PBEsol on HSE06 geometries run on alpha-Al2O3 (R-3c), Y on Al's site, charge +1, spin 1/2, about C1 symmetry, nucleus: Al with 6 O at 1.84 to 1.98 Å, 1.88 Å from the atom with the most spin finished: aluminum-27 nuclear quadrupole coupling eQV_zz/h = -2.06 MHz, spin density integrated over the atom's Voronoi cell = -0.004 electrons
DFT-HSE06 run on wurtzite AlN (P63mc), interstitial H, charge 0, spin 1/2, about C3v symmetry, nucleus: Al with 4 N at 1.88 to 1.90 Å, 3.69 Å from the atom with the most spin, mean of 3 alike (remark: this charge is never the stable one) finished: aluminum-27 nuclear quadrupole coupling eQV_zz/h = 1.86 MHz, quadrupolar asymmetry parameter ηQ = 0.03, spin density integrated over the atom's Voronoi cell = 0.004 electrons, Ns↑ − Ns↓ in the atom's PAW sphere = 0.001 electrons, integrated p spin density inside the atomic PAW sphere = 0.001 electrons, d-projected spin magnetization within the atom's PAW sphere = 0.001 electrons